{"compound": "HN(CH3)2* → N(CH3)2* + H* on the Al-terminated RuAl(100) surface", "method": "harmonic transition-state theory on r2SCAN+rVV10//rev-vdW-DF2", "remark": "the same calculation in rev-vdW-DF2 missed its lab check on barriers", "log10 of the forward rate constant in s⁻¹ at 200 °C": 4.3, "log10 of the forward rate constant in s⁻¹ at 300 °C": 5.9, "log10 of the forward rate constant in s⁻¹ at 400 °C": 7.0, "log10 of the backward rate constant in site⁻¹ s⁻¹ at 300 °C and unit coverages": 6.2, "log10 of the reactive sticking coefficient at 300 °C": -1.2}
{"compound": "the reaction Mo(NH)(PF3)2* → MoN(PF3)2* + H* on Mo/N-terminated β-Mo2N(001)", "method": "harmonic transition-state theory on rev-vdW-DF2", "remark": "this method missed its lab check on barriers", "log10 of the forward rate constant in s⁻¹ at 200 °C": 3.6, "log10 of the forward rate constant in s⁻¹ at 300 °C": 5.4, "log10 of the forward rate constant in s⁻¹ at 400 °C": 6.7, "log10 of the backward rate constant in site⁻¹ s⁻¹ at 300 °C and unit coverages": 5.2}
{"compound": "SiClF2(ads) → SiF2(ads) + Cl(ads) on Si-terminated tetragonal WSi2(112)", "method": "harmonic transition-state theory on RPBE//rev-vdW-DF2", "remark": "the saddle has no imaginary mode on a rigid slab; the surface itself rearranges", "log10 of the forward rate constant in s⁻¹ at 200 °C": 6.8, "log10 of the forward rate constant in s⁻¹ at 300 °C": 7.7, "log10 of the forward rate constant in s⁻¹ at 400 °C": 8.4, "log10 of the backward rate constant in site⁻¹ s⁻¹ at 300 °C and unit coverages": 7.3}
{"compound": "CH3F* dissociation to CH3* + F* at the (321) surface of molybdenum", "method": "harmonic transition-state theory on optB88-vdW//rev-vdW-DF2", "remark": "the same calculation in rev-vdW-DF2 missed its lab check on barriers", "log10 of the forward rate constant in s⁻¹ at 200 °C": 8.1, "log10 of the forward rate constant in s⁻¹ at 300 °C": 8.7, "log10 of the forward rate constant in s⁻¹ at 400 °C": 9.1, "log10 of the backward rate constant in site⁻¹ s⁻¹ at 300 °C and unit coverages": -16.3, "log10 of the reactive sticking coefficient at 300 °C": -1.6}
{"compound": "the reaction cyclo[C(CH(CH3)2)CHCHC(CH3)(O)CHCH]* + O* → cyclo[C(CH(CH3)2)CHCC(CH3)(O)CHCH]* + OH* on Ru(10-15)", "method": "harmonic transition-state theory on rev-vdW-DF2", "remark": "this method missed its lab check on barriers; a much lower path may exist", "base-10 logarithm of the per-site forward rate constant in s⁻¹ at 200 °C and unit coverages": -4.4, "base-10 logarithm of the per-site forward rate constant in s⁻¹ at 300 °C and unit coverages": -1.4, "base-10 logarithm of the per-site forward rate constant in s⁻¹ at 400 °C and unit coverages": 0.7, "log10 of the backward rate constant in site⁻¹ s⁻¹ at 300 °C and unit coverages": 0.8}
{"compound": "the reaction cyclo[CH2CH2CH2CH2CH2CH2CH2CH2]* → cyclo[CH2CH2CH2CH2CH2CH2CH2CH]* + H* on Si-terminated PtSi(011) (axes b < a < c)", "method": "harmonic transition-state theory on RPBE//rev-vdW-DF2", "remark": "the reactant is unbound in this method, so this means little", "log10 of the forward rate constant in s⁻¹ at 200 °C": -1.8, "log10 of the forward rate constant in s⁻¹ at 300 °C": 0.7, "log10 of the forward rate constant in s⁻¹ at 400 °C": 2.4}
{"compound": "CH3C(CH)O* → CH2C(CH)O* + H* on the Si-terminated NiSi2(111) surface", "method": "harmonic transition-state theory on RPBE//rev-vdW-DF2", "log10 of the forward rate constant in s⁻¹ at 200 °C": -0.7, "log10 of the forward rate constant in s⁻¹ at 300 °C": 1.5, "log10 of the forward rate constant in s⁻¹ at 400 °C": 3.1, "log10 of the backward rate constant in site⁻¹ s⁻¹ at 300 °C and unit coverages": 10.0}
{"compound": "splitting of surface-bound NH into hydrogen and nitrogen adatoms on the (111) face of rhodium precovered with 4.0 carbon atoms per square nanometer", "system": "slab cell with a surface area of 1.01 nm²", "method": "harmonic transition-state theory on r2SCAN+rVV10//rev-vdW-DF2", "remark": "the same calculation in rev-vdW-DF2 missed its lab check on clean surfaces' barriers; the layer rearranges into a higher form than its reference, and a lower one may exist; the slab's lower magnetic state isn't used", "log10 of the forward rate constant in s⁻¹ at 200 °C": 1.6, "log10 of the forward rate constant in s⁻¹ at 300 °C": 3.7, "log10 of the forward rate constant in s⁻¹ at 400 °C": 5.1}
{"compound": "AlH(CH3)2Br* → AlH(CH3)2* + Br* on the Al-terminated Al3Ti(110) surface", "method": "harmonic transition-state theory on optB88-vdW//rev-vdW-DF2", "remark": "the same calculation in rev-vdW-DF2 missed its lab check on barriers", "log10 of the forward rate constant in s⁻¹ at 200 °C": 10.8, "log10 of the forward rate constant in s⁻¹ at 300 °C": 11.2, "log10 of the forward rate constant in s⁻¹ at 400 °C": 11.4, "log10 of the backward rate constant in site⁻¹ s⁻¹ at 300 °C and unit coverages": 11.2}
{"compound": "reaction OH* → H* + O* on Mo/Si-terminated tetragonal MoSi2(110)", "method": "harmonic transition-state theory on r2SCAN+rVV10//rev-vdW-DF2", "remark": "the same calculation in rev-vdW-DF2 missed its lab check on barriers", "log10 of the forward rate constant in s⁻¹ at 200 °C": 6.3, "log10 of the forward rate constant in s⁻¹ at 300 °C": 7.5, "log10 of the forward rate constant in s⁻¹ at 400 °C": 8.3, "log10 of the backward rate constant in site⁻¹ s⁻¹ at 300 °C and unit coverages": 2.6}
{"compound": "the reaction CH3NC* → CH3N* + C* on Al-terminated γ-TiAl(110)", "method": "harmonic transition-state theory on optB88-vdW//rev-vdW-DF2", "remark": "the same calculation in rev-vdW-DF2 missed its lab check on barriers", "log10 of the forward rate constant in s⁻¹ at 200 °C": 5.5, "log10 of the forward rate constant in s⁻¹ at 300 °C": 6.8, "log10 of the forward rate constant in s⁻¹ at 400 °C": 7.7, "log10 of the backward rate constant in site⁻¹ s⁻¹ at 300 °C and unit coverages": -0.9}
{"compound": "surface reaction TaH2* + H* → TaH* + H2* on the Si-terminated TaSi2(10-12) surface", "method": "harmonic transition-state theory on rev-vdW-DF2", "remark": "this method missed its lab check on barriers; the surface itself rearranges", "base-10 logarithm of the per-site forward rate constant in s⁻¹ at 200 °C and unit coverages": 2.2, "base-10 logarithm of the per-site forward rate constant in s⁻¹ at 300 °C and unit coverages": 4.3, "base-10 logarithm of the per-site forward rate constant in s⁻¹ at 400 °C and unit coverages": 5.8, "log10 of the backward rate constant in site⁻¹ s⁻¹ at 300 °C and unit coverages": 8.1}